{"compound": "Y5AgZn2", "space_group": "Fmmm", "system": "neutral Y vacancy (15-fold site), 32-atom cell, from the pure elements", "method": "r2SCAN+SOC", "remark": "doubtful: it includes the strain energy of another functional's geometry", "formation energy [eV]": 2.3}